{"compound": "a-InGaZnO4 (cooling rate 3 K/ps)", "system": "O atom (bonded to 3 In and 1 Zn at 2.02 to 2.35 Å), undefected host, quenched structure no. 1", "method": "r²SCAN with semicore states", "remark": "such values missed their lab check; a learned potential made the glass", "C_Q (e²qQ/h) of ¹⁷O [MHz]": -1.87}